Task: estimate the r²SCAN-D4//ωB97X-D3(BJ) result for the SiH₂I⁺ + Cl + 2e⁻ channel in electron ionization of gaseous SiH₂ClI (remark: not checked against measurements).
Answer: thermochemical threshold E_th(0 K) 12.26 eV

Q: What does HISS give for an Ag atom occupying a Ti lattice site (AgTi) in rutile O₂Ti (space group P4₂/mnm) (total magnetic moment 1 μB for q = -2 and 0 μB for q = -3) (remark: depends on the cell's size; the host also self-traps holes; such barriers missed their lab check, and real ones can be far lower)?
A: The hole capture barrier from Marcus theory (initial charge state -3) is 0.57 eV.

Q: What does DD-PBE0 on HSE06 geometries give for a vacancy–H defect pair (V_Si–Hᵢ) in alpha-quartz O₂Si (charge +1, spin 1, about C1 symmetry, nucleus: Si with 4 O at 1.61 to 1.70 Å, 3.7 Å from the atom with the most spin)?
A: The N↑ − N↓ in the atom's Voronoi cell is 0.000 electrons.

Q: What does r²SCAN molecular dynamics give for one impact of a neutral 5 eV Ar atom on (0001) facet of a graphite crystal (approach at 60° from perpendicular, extrapolated incoming path passing two first-layer C atoms at 1.42 and 1.17 Å, target temperature 0 K, depth increasing inward from the highest host atom) (remark: the total energy wasn't well conserved; one trajectory, not a mean)?
A: The slab kinetic energy at 72.8 fs is 0.49 eV, the slab kinetic energy at 88.4 fs is 0.53 eV, the slab kinetic energy at 104 fs is 0.54 eV, the slab kinetic energy at 119.6 fs is 0.52 eV, the slab kinetic energy at 150.7 fs is 0.51 eV and the slab kinetic energy at 166.3 fs is 0.55 eV.